Calculated properties

GeAsSe [Pnna], N on Se's site by hybrid DFT (HSE06) => trap level E_t − E_v (0/+) 0.61 eV, trap depth E_c − E_t (0/+) 1.71 eV, trap level E_t − E_v (−/0) 0.88 eV, trap depth E_c − E_t (−/0) 1.43 eV
Ga₂InSr₂(010) surface [C2/m, #12], Ga2InSr2 termination above Ga2InSr2 by DFT (r2SCAN) => WF 3.18 eV
Sr2CoOsO6 [I4/m], (100) surface, ending in half a plane of O over half a plane of O and Sr2CoOsO2 by DFT (r2SCAN) => γ_surf 1.09 J/m²
AlGaZn₃Se₆ [R3, #146], point defect Al_{Ga} by r2SCAN with HSE06 band edges => no. of unpaired electrons for defect charge +1 1, no. of unpaired electrons for defect charge 0 0.00